Sc12Co6Bi (space group Im-3) by r2SCAN meta-GGA → Fermi-level density of states g(E_F) in the presence of SOC 0.39 per eV per atom
MoPt₆Zn (space group P4/mmm) by r2SCAN meta-GGA → Fermi-level density of states g(E_F) in the presence of SOC 0.52 per eV per atom